Calculated properties

According to BEEF-vdW, a neutral scandium-site vacancy (V_{Sc}) in NScSnTi in P-3m1, trigonal (32-atom cell) has a near-Fermi-level density of states (DOS, window half-width ≈ 0.4 eV) of 0.570 states/eV per atom. At the TM level, lead incorporated on the silver sublattice (Pb_{Ag}) in AgCuGa4 in P4/mmm, tetragonal (1 in 4) shows a near-Fermi-level density of states (DOS, window half-width ≈ 0.4 eV) of 0.305 states/eV per atom. According to r2SCAN meta-GGA, AgCuGe4Hf2 in P-4m2, tetragonal has a near-Fermi-level density of states (DOS, window half-width ≈ 0.4 eV) of 0.353 states/eV per atom and a mixing enthalpy with respect to P4/nmm HfCuGe2 and P4/nmm HfAgGe2 of 20.48 meV per atom. According to HSE06 hybrid DFT, As4CaSb4Sr15 in Imm2, orthorhombic has a near-Fermi-level density of states (DOS, window half-width ≈ 0.4 eV) of 0.416 states/eV per atom. According to optB88-vdW, Nb2Si2Ti in P4/mbm, tetragonal has a near-Fermi-level density of states (DOS, window half-width ≈ 0.4 eV) of 0.396 states/eV per atom. At the OFR2 level, cadmium incorporated on the indium sublattice (Cd_{In}) in InMgO4V in Imma, orthorhombic (1 in 4) shows a near-Fermi-level density of states (DOS, window half-width ≈ 0.4 eV) of 0.248 states/eV per atom, a spin polarization near the Fermi level of 99.98 %, a cell spin magnetic moment of 7 μB and a largest atomic spin magnetic moment of 1.607 μB. According to r2SCAN meta-GGA, a neutral C vacancy (site 2 of 2) in Ti3Ta3C4Si2 in P-3m1 (48-atom cell) has a near-Fermi-level density of states (DOS, window half-width ≈ 0.4 eV) of 0.359 states/eV per atom. According to HLE17, niobium incorporated on the tantalum sublattice (Nb_{Ta}) in AsRu5Ta2 in Pbam, orthorhombic (1 in 8) has a near-Fermi-level density of states (DOS, window half-width ≈ 0.4 eV) of 0.532 states/eV per atom. At the HSE06 hybrid DFT level, a neutral N vacancy (site 3 of 4) in V2W3CN4 in P3m1 (40-atom cell) shows a near-Fermi-level density of states (DOS, window half-width ≈ 0.4 eV) of 0.161 states/eV per atom. According to DFT-LDA, antimony incorporated on the selenium sublattice (Sb_{Se}) in Al2CuSe4 in P-42m, tetragonal (1 in 16) has a near-Fermi-level density of states (DOS, window half-width ≈ 0.4 eV) of 0.430 states/eV per atom. At the HSE06 hybrid DFT level, Ge substituting for Si in HfNi2Si2 in I4/mmm (1 in 18) shows a near-Fermi-level density of states (DOS, window half-width ≈ 0.4 eV) of 0.338 states/eV per atom. At the HSE06 hybrid DFT level, Cu8HfIn3 in P3m1, trigonal shows a near-Fermi-level density of states (DOS, window half-width ≈ 0.4 eV) of 0.254 states/eV per atom. At the r2SCAN meta-GGA level, aluminum incorporated on the indium sublattice (Al_{In}) in Ge2InYb2 in P4/mbm, tetragonal (1 in 6) (remark: doubtful: two programs disagree under PBEsol) shows a near-Fermi-level density of states (DOS, window half-width ≈ 0.4 eV) of 4.655 states/eV per atom. At the HISS level, lutetium incorporated on the tantalum sublattice (Lu_{Ta}) in MoNTa in P4/nmm, tetragonal (1 in 8) shows a near-Fermi-level density of states (DOS, window half-width ≈ 0.4 eV) of 0.180 states/eV per atom. At the GGA-PBEsol level, a neutral sulfur-site vacancy (V_{S}) (5-fold site) in La6S8Y in I4/mmm, tetragonal (30-atom cell) shows a near-Fermi-level density of states (DOS, window half-width ≈ 0.4 eV) of 0.526 states/eV per atom. According to HSE06 hybrid DFT, AuPd14Zr in P4/mmm, tetragonal has a near-Fermi-level density of states (DOS, window half-width ≈ 0.4 eV) of 0.810 states/eV per atom. According to HSEsol, chlorine incorporated on the nitrogen sublattice (Cl_{N}) in AsN2PV4 in P-6m2, hexagonal (1 in 8) has a near-Fermi-level density of states (DOS, window half-width ≈ 0.4 eV) of 0.390 states/eV per atom. According to r2SCAN meta-GGA, a neutral indium-on-aluminum antisite (In_{Al}) (site 1 of 3) in Al5InSc6 in Immm, orthorhombic (24-atom cell) has a near-Fermi-level density of states (DOS, window half-width ≈ 0.4 eV) of 0.512 states/eV per atom. According to GGA-PBEsol, Cl2Se12Y21 in P1, triclinic (close pair) has a near-Fermi-level density of states (DOS, window half-width ≈ 0.4 eV) of 0.721 states/eV per atom and a binding energy E_b of the defect pair (negative for attraction) of 0.051 eV. According to HSE06 hybrid DFT, Ga substituting for Al in Cu3AlTe4 in P-43m (1 in 4) has a near-Fermi-level density of states (DOS, window half-width ≈ 0.4 eV) of 0.429 states/eV per atom. According to r2SCAN meta-GGA, a neutral molybdenum-site vacancy (V_{Mo}) (site 2 of 3) in CoMo5Nb6 in C2/m, monoclinic (24-atom cell) has a near-Fermi-level density of states (DOS, window half-width ≈ 0.4 eV) of 0.718 states/eV per atom. According to HSE06 hybrid DFT, GaPdY2 in P21/m, monoclinic (remark: doubtful: the k-mesh, or the interpolation on it, may be too coarse) has a near-Fermi-level density of states (DOS, window half-width ≈ 0.4 eV) of 0.463 states/eV per atom. At the GGA-PBEsol level, copper incorporated on the cobalt sublattice (Cu_{Co}) in CCoPtY2 in P4/mmm, tetragonal (1 in 6) shows a near-Fermi-level density of states (DOS, window half-width ≈ 0.4 eV) of 0.490 states/eV per atom. According to LDA (VWN), Nb in Im-3m has a near-Fermi-level density of states (DOS, window half-width ≈ 0.4 eV) of 1.421 states/eV per atom. At the HSE03 level, a neutral gallium-site vacancy (V_{Ga}) (5-fold site) in AgGa3Ge4Sr2 in P-4m2, tetragonal (30-atom cell) shows a near-Fermi-level density of states (DOS, window half-width ≈ 0.4 eV) of 0.306 states/eV per atom. According to r2SCAN+rVV10, In2Ni in Fddd, orthorhombic has a near-Fermi-level density of states (DOS, window half-width ≈ 0.4 eV) of 0.419 states/eV per atom. At the r2SCAN meta-GGA level, a neutral Al-on-Cu antisite in Rh3CuAl4 in Pmmm (32-atom cell) shows a near-Fermi-level density of states (DOS, window half-width ≈ 0.4 eV) of 0.298 states/eV per atom. According to HSE06 hybrid DFT, Ta3Cu in Pm-3n has a near-Fermi-level density of states (DOS, window half-width ≈ 0.4 eV) of 0.979 states/eV per atom. According to DFT-LDA, gold incorporated on the silver sublattice (Au_{Ag}) (site 2 of 3) in Ag3Co5 in P3m1, trigonal (16.7% Au) has a near-Fermi-level density of states (DOS, window half-width ≈ 0.4 eV) of 1.043 states/eV per atom, a spin polarization near the Fermi level of -62.90 %, a cell spin magnetic moment of 16.06 μB and a largest atomic spin magnetic moment of 1.652 μB. According to N12, Mg5RhCu4 in P4/mmm has a near-Fermi-level density of states (DOS, window half-width ≈ 0.4 eV) of 0.314 states/eV per atom. According to mBEEF, a neutral aluminum-on-hafnium antisite (Al_{Hf}) (12-fold site) in AlHf6Mo in C2/m, monoclinic (32-atom cell) has a near-Fermi-level density of states (DOS, window half-width ≈ 0.4 eV) of 0.871 states/eV per atom. At the r2SCAN+rVV10 level, scandium incorporated on the tungsten sublattice (Sc_{W}) (next to 1 S) in NbS4Te4W3 in Pm, monoclinic (1 in 6) shows a near-Fermi-level density of states (DOS, window half-width ≈ 0.4 eV) of 0.484 states/eV per atom.